Simulation summary

* LiNbO3-type ZnSnO3 (R3c), +2% uniaxial strain along [11-20]: PBE0@PBE theoretical minimum direct band gap 3.711 eV [measured: unstrained ZnSnO3 (R3c): band gap = 3.4 eV]
* Ba2PbHfO6 (Fm-3m), on the lattice of Ba2PbTiO6: HSE theoretical minimum direct band gap 4.804 eV